PW91 predicts that neutral Te on the Pb site (Te_Pb) in a sheet of PbSiCTe (36-atom supercell) (remark: doubtful) has a work function Φ of 3.08 eV.